First-principles data

We ran harmonic transition-state theory on RPBE//rev-vdW-DF2 on CH₃C(CH₃)NH(ads) → CH₃C(CH₃)N(ads) + H(ads) on the W(110) surface and found that its log10 of the forward rate constant in s⁻¹ (200 °C) is 8.1, its log10 of the forward rate constant in s⁻¹ (300 °C) is 9.0, its log10 of the forward rate constant in s⁻¹ (400 °C) is 9.7, its log10 of the backward rate constant in s⁻¹ (300 °C, per site at unit coverages) is -1.7 and its log10 of the reaction probability per collision from the gas (300 °C) is -0.9.
When the loss of one H atom from adsorbed CH₂NH₂ to the Co/Si-terminated CoSi₂(110) surface, leaving CHNH₂* and H* is calculated with harmonic transition-state theory on RPBE//rev-vdW-DF2, the log10 of the forward rate constant in s⁻¹ (200 °C) is 1.5, the log10 of the forward rate constant in s⁻¹ (300 °C) is 3.5, the log10 of the forward rate constant in s⁻¹ (400 °C) is 4.9 and the log10 of the backward rate constant in s⁻¹ (300 °C, per site at unit coverages) is 5.7.